DFT results

BaCeN2 [P63/mmc, #194] by a thermal average over PBEsol's bands (fitted to HSE06's) -> HSE06 conductivity effective mass of electrons 0.545 m₀
BeAl2SiN4 [I-42m, #121] by a thermal average over PBEsol's bands (fitted to HSE06's) -> HSE06 conductivity effective mass of electrons 0.369 m₀
CaCuSF [P4/nmm, #129] by a thermal average over PBEsol's bands (fitted to HSE06's) -> HSE06 conductivity effective mass of electrons 0.384 m₀
Ba2P7Br [P21/m] by a thermal average over PBEsol's bands (fitted to HSE06's) -> HSE06 conductivity effective mass of electrons 0.745 m₀, conductivity effective mass of holes from the HSE06 band structure 0.633 m₀
ZnAl2GeN4 [I-42m, #121] by a thermal average over PBEsol's bands (fitted to HSE06's) -> HSE06 conductivity effective mass of electrons 0.296 m₀
zircon-type ZrSiO4, carriers: electrons by a thermal average over PBEsol's bands (fitted to HSE06's) -> HSE06 conductivity effective mass of electrons 3.067 m₀
CdIn2S4 [Fd-3m] by a thermal average over PBEsol's bands (fitted to HSE06's) -> HSE06 conductivity effective mass of electrons 0.154 m₀
Cs2BaBr4 [I-42d, #122] by a thermal average over PBEsol's bands (fitted to HSE06's) -> HSE06 conductivity effective mass of electrons 0.354 m₀
orthorhombic perovskite erbium aluminate by a thermal average over PBEsol's bands (fitted to HSE06's) -> HSE06 conductivity effective mass of electrons 1.620 m₀
Be2Ge2As3P [C2, #5] by a thermal average over PBEsol's bands (fitted to HSE06's, with spin-orbit coupling) -> HSE06 conductivity effective mass of electrons 0.397 m₀, conductivity effective mass of holes from the HSE06 band structure 0.336 m₀
Rb2BaBr4 [I-42d] by a thermal average over PBEsol's bands (fitted to HSE06's) -> HSE06 conductivity effective mass of electrons 0.336 m₀
InAlN2 [Pmc21, #26] by a thermal average over PBEsol's bands (fitted to HSE06's) -> HSE06 conductivity effective mass of electrons 0.229 m₀
defect chalcopyrite CdGa2Te4 [I-4] by a thermal average over PBEsol's bands (fitted to HSE06's, with spin-orbit coupling) -> HSE06 conductivity effective mass of electrons 0.172 m₀
BaHgO2 [R-3m, #166] by a thermal average over PBEsol's bands (fitted to HSE06's) -> HSE06 conductivity effective mass of electrons 0.836 m₀
Zn2TeS [I-42d, #122] by a thermal average over PBEsol's bands (fitted to HSE06's) -> HSE06 conductivity effective mass of electrons 0.164 m₀
Bi2OS2 [P4/nmm, #129] by a thermal average over PBEsol's bands (fitted to HSE06's, with spin-orbit coupling) -> HSE06 conductivity effective mass of electrons 0.164 m₀